Calculated properties

Q: What does HSE12s give for KInSe (Cmcm, No. 63)?
A: The volume is 29.4 Å^3/atom.

Task: estimate the PET-OMat-S (machine-learned potential) result for BeCu2GeSe4 (I-42m, No. 121).
Answer: c44 42.61 GPa, Hill-averaged Poisson ratio 0.289, polycrystalline longitudinal sound velocity 4.487 km/s, vt (polycrystal) 2.443 km/s and elastic Debye temperature θD 294.7 K

Q: What does HSE06 give for Ag4ZrTe3S (Cm) (on the lattice of Ag4TiTe3S) (remark: without LO-TO splitting)?
A: The ω_max(Γ) is 370 1/cm.

Task: estimate the r²SCAN result for ordered In0.6Al0.4N (Imm2, No. 44) (remark: doubtful).
Answer: low-frequency dielectric constant 10.7

Q: What does LDA give for CuAuMnGeSe4 (I-4, No. 82)?
A: The N(E) within ~0.4 eV of EF is 0.236 states/eV per atom, the electron spin polarization in an energy window around EF is 11.11 % and the largest local spin magnetic moment μ_spin is 3.988 μ_B.

Task: estimate the LDA result for Au3SnSb2 (Fmmm, No. 69).
Answer: N(E) within ~0.4 eV of EF 0.455 states/eV per atom

Task: estimate the HSE06 result for Zr3Rh (Pm-3n).
Answer: N(E) within ~0.2 eV of EF 1.026 states/eV per atom, c11 127.9 GPa, c12 131.1 GPa and c44 -117.8 GPa

Task: estimate the MACE-MPA-0 (machine-learned potential) result for LiZn2ScSe4 (I-42m, No. 121).
Answer: min. optical phonon freq. at Γ (imag. as negative) 58.18 1/cm

Q: What does OFR2 give for TiMo2V (F-43m, No. 216)?
A: The E_f is -0.07 eV/atom.

Q: What does r²SCAN give for Ba2YAg5S6 (C2/m, No. 12) ((010)-plane biaxial strain: +1%)?
A: The calculated smallest valence-to-conduction band gap at the same k-point is 1.769 eV.

Q: What does PET-OMAD-S (machine-learned potential) give for stannite Cu2CdGeSe4 ((001)-plane biaxial strain: -3.6%)?
A: The volume is 22.0 Å^3/atom.

Q: What does GGA-PBEsol give for MnBi2 (Pnnm) (remark: not the ground state)?
A: The compression modulus is 35 GPa.

Q: What does r²SCAN give for ScAlN2 (I41/amd) (-3% biaxial strain in the (110) plane) (remark: without LO-TO splitting)?
A: The ω_max(Γ) is 743 1/cm.

Task: estimate the r²SCAN result for CaAlYZn (P4mm, No. 99).
Answer: D_calc 3.818 g cm⁻³, mean nearest-neighbor separation 3.105 Å, a 3.608 Å, unit-cell parameter c 7.397 Å and avg. NN distance at the Al site (14 neighbors) 3.382 Å

Q: What does r²SCAN give for Ba2GeSe4 (Ama2, No. 40) (remark: doubtful: two programs disagree under PBEsol)?
A: The hole effective mass mh* harmonically averaged over directions is 0.628 m_e.

Q: What does GGA-PBEsol give for Sr4SeS3 (Pm-3m)?
A: The E_f is -2.15 eV/atom.

Q: What does WC give for Mg2SrS3 (P-3m1) (remark: doubtful: it includes the strain energy of another functional's geometry)?
A: The E_f is -1.69 eV/atom.

Task: estimate the HSE06 result for Sc2InN3 (P-3m1, No. 164) (+1% [0001] uniaxial strain, lateral dimensions fixed).
Answer: calculated band gap 2.07 eV

Q: What does rev-vdW-DF2 give for 2H-TaS2?
A: The min. optical phonon freq. at Γ (imag. as negative) is 28.65 1/cm.

Q: What does HISS give for ordered CoAlSn0.5Si0.5 (Imma, No. 74)?
A: The N(E) within ~0.4 eV of EF is 0.205 states/eV per atom, the electron spin polarization in an energy window around EF is 15.37 % and the largest local spin magnetic moment μ_spin is 0.864 μ_B.

Q: What does MS2 give for Zr3PtCu2Al3 (P-62m, No. 189)?
A: The volume is 16.8 Å^3/atom.

Task: estimate the GGA-PBEsol result for ordered Al0.5In0.5P0.25As0.75 (C2/m, No. 12) (under biaxial strain of +3.6% in the (001) plane, other dimensions fixed).
Answer: mean nearest-neighbor separation 2.674 Å, smallest first-neighbour distance of arsenic 2.699 Å and maximum distance from As to its first-shell neighbors 2.983 Å

Q: What does LDA give for PdRhIn2 (Fm-3m, No. 225) (at the lattice parameters of PdNiIn2)?
A: The N(E) within ~0.2 eV of EF is 0.495 states/eV per atom and the average electron speed at the Fermi level is 6.910 10⁵ m/s.

Q: What does r²SCAN give for BaRh2Zn (R-3m, No. 166)?
A: The ρλ product along [001] is 203.6 10⁻¹⁶ Ω m².